Q: What does r²SCAN give for an O atom (bonded to 3 Ga; 3.39 Å from the defect) at interstitial H (charge -1; as H on metal; nearest metals Ga at 1.5 Å, Ga at 2.6 Å, Ga at 2.8 Å, Ga at 3.1 Å and Zn at 3.1 Å) in amorphous Ga-Zn mixed oxide with a molar Ga-to-Zn ratio of 2:1 (remark: not checked against measurements; a learned potential made the glass; usually not the lowest form at this charge; includes a lasting rearrangement of the glass; without the cell's charged background, about 0.2 eV higher per unit of positive charge; with the core hole its sign may differ)?
A: The initial-state chemical shift of the O 1s binding energy from its mean in the defect-free film is -0.11 eV and the O 1s binding energy shift without final-state effects, relative to the same atom in the absence of the defect is -0.47 eV.